DD-PBE0 on HSE06 geometries gives Cr replacing Si (Cr_{Si}) in alpha-quartz SiO₂ (P3₂21, no. 154) (charge -2, spin 2, about C2 symmetry, nucleus: Si with 4 O at 1.55 to 1.65 Å, 3.12 Å from the atom with the most spin, mean of 2 alike) (remark: the isotropic part lacks core polarization) an isotropic ²⁹Si hyperfine coupling a of -3.14 MHz and an axial ²⁹Si hyperfine coupling b (A∥ = a + 2b) of -0.55 MHz.